First-principles data

CsKBrI (R3m, no. 160), +1% axial strain in the [0001] direction by HSE06 hybrid DFT → calculated band gap 4.75 eV
In4GaAsSb4 (Imm2), at 1.5 GPa by DFT (PBEsol) (remark: without LO-TO splitting) → highest zone-center phonon 212 cm⁻¹